vdW-DF3-opt1 predicts that LiTlBr2Cl2 in Cm, No. 8 (SL with (m, n) = (1, 1)) has an energy of formation of -1.18 eV per atom.
WC predicts that Sr2MgZnP2F2 in P-4m2, No. 115 (SL with (m, n) = (1, 1)) has an onset of strong absorption (10 per μm) of 2.855 eV, a reflectance at 589 nm of 26.13 %, a refractive index at 589 nm of 3.087, an extinction coefficient at 589 nm of 0.117, a refractive index at 193 nm of 0.867 and an extinction coefficient at 193 nm of 1.982.
AM05 gives intermetallic Ta2Zn3Pt3 in Pmm2, No. 25 (SL with (m, n) = (1, 1)) a density of states within about 0.4 eV of the Fermi level of 0.526 states/eV per atom.
DFT-HSE06 gives Cd4S2SeTe in I-4, No. 82 a median energy of the optical transitions of 6.118 eV.